crystal  space group  system  functional  remark  highest Γ-point phonon frequency [cm-1]
CuAu-ordered CuAlSe2  P-4m2  +0.8% uniaxial strain along [110]  PET-MAD-S 1.6+D3(BJ) (machine-learned potential)  without LO-TO splitting  388
ScZnCoGa  #216  -  DFT-PBEsol  without LO-TO splitting  276
SrHfF6  #225  initial space group: Fm-3m  DFT-PBEsol  without LO-TO splitting  620
In3AlN3Sb  #8  -  DFT-PBEsol  without LO-TO splitting  628
CdAlPSe  #160  -  DFT-PBEsol  without LO-TO splitting  406
CaAl4As4Se  R3m  -  DFT-r2SCAN  without LO-TO splitting  382
KInC2O6  #148  -  SevenNet-0 (machine-learned potential)  without LO-TO splitting  1337
Ca2H3Br  #164  -  DFT-PBEsol  without LO-TO splitting  1062
MoAlB4  #191  [1-100] axis strained uniaxially by -1.6%  DFT-PBEsol  without LO-TO splitting  934
Be2SnSiAs4  I-4  -  HISS  without LO-TO splitting  567
K2PtAs2  #63  -  DFT-PBEsol  without LO-TO splitting  278
PbZn3Se2Te2  #8  -  PET-OMat-S (machine-learned potential)  without LO-TO splitting  186
VIrPb  #216  -  DFT-PBEsol  without LO-TO splitting  178
NiAg2  #139  -  DFT-r2SCAN  without LO-TO splitting  210
Ba2RuAlO6  #225  -  DFT-HSE06  not the ground state; without LO-TO splitting  751
TlNaTeBr4Cl2  #5  using the KNaTeBr4Cl2 cell parameters  DFT-r2SCAN  without LO-TO splitting  242
LuScN2  #160  -  PET-MAD-S 1.6 (machine-learned potential)  without LO-TO splitting  632
AgIn2SnBi  P3m1  -  DFT-PBEsol  without LO-TO splitting  135
Mg4HgS5  R3m  -  DFT-r2SCAN  without LO-TO splitting  406
Cu3AlS4  I-42m  -  DFT-PBEsol  without LO-TO splitting  424
PbCdSn2Se4  #10  [100] axis strained uniaxially by +1.5%  DFT-PBEsol  without LO-TO splitting  151
Ti2NbPd  #225  -  SevenNet-0 (machine-learned potential)  without LO-TO splitting  126
ZrSi2C3  #44  using the TiSi2C3 cell parameters  DFT-HSE06  without LO-TO splitting  891
SrPbCdO2Br2  #8  using the BaPbCdO2Br2 cell parameters  SevenNet-l3i5 (machine-learned potential)  without LO-TO splitting  465